DFT results

Crystal  Space group  Case  Theory  Remark  Result
Mn diffusion along the Σ13 (431)[-111] symmetric tilt grain boundary in fcc Cu  -  -  RPBE  the same calculation in r2SCAN missed its lab check  Q ∥ [-111] (incl. any defect formation) 1.33 eV; Q ∥ [2-57] (incl. any defect formation) 1.33 eV
cubic RuSi  Pm-3m  K diffusion via vacancies, occupying the Ru lattice site, associated with a missing Ru atom  PBEsol on r²SCAN geometries  not checked against measurements; may not be converged with the cell's size  vacancy–solute binding energy, positive for attraction 0.42 eV
bare (111)-oriented Ir  -  band of the skeletal bend at N bonded to two C, Ir and Ti (mixed with the symmetric Ti-N stretch of N bonded to two C, Ir and Ti; rock of CH3 bonded to N; the higher in wavenumber of 2 such; one mode per cell) at the reacting site after the step Ti(NMe2)4 → Ti(NMe2)3* + NMe2*, supercell cross-section 1.0 nm²  PBEsol  such values missed their lab check in r2SCAN+rVV10; the product may have lower forms  harmonic vibrational frequency 516 1/cm
orthorhombic TiSi2  Cmcm  free-standing 1.58 nm thick (010) film, 11-atomic-layer slab, Si-terminated on both sides, unrelaxed spacing of 1.99 Å to the subsurface Ti layer  RPBE on rescaled r²SCAN geometries  this method missed its lab check on elements' work functions  work function 5.07 eV
ordered Hf0.5Zr0.5O2  P-1  As incorporated on the O sublattice, at the 2i position of the ordered alloy, a site surrounded by 1 Hf, 2 Zr and 1 O atoms at 2.20 Å on average  HSE06  -  closest arsenic–oxygen distance, charge state +7 1.75 angstrom; off-center displacement of As (charge state +7) 2.58 angstrom; off-center displacement of As (charge state +3) 1.87 angstrom
hexagonal Ru  P63/mmc  randomly placed Ir atoms on Ru sites, 6.2 for every 100 atomic sites of the perfect crystal  PBEsol  -  typical spacing from one iridium atom to the closest other iridium atom 3.59 angstrom; typical shortest Ir–Ru distance for each Ir atom 2.63 angstrom; typical spacing from one ruthenium atom to the closest other ruthenium atom 2.62 angstrom
InP  -  vacancy–O defect pair (V_In–O_P), charge -1, spin 1/2, about Cs symmetry, nucleus: P with 4 In at 2.56 to 2.57 Å, 4.05 Å from the atom with the most spin  HSE06  the isotropic part lacks core polarization  A_iso(³¹P) 30.0 MHz; axial hyperfine parameter b of phosphorus-31 (with A∥ = a + 2b) 14.4 MHz
SiH4 on Si-precovered (15.6 nm⁻²), Si-terminated NiSi2(111)  -  cell cross-section 1.15 nm^2  r²SCAN+rVV10//rev-vdW-DF2  the same calculation in rev-vdW-DF2 missed its lab check on clean surfaces  adsorption energy E_ads (negative = bound) -0.18 eV; adsorption energy penalty vs. the clean surface (positive = weaker binding) 0.02 eV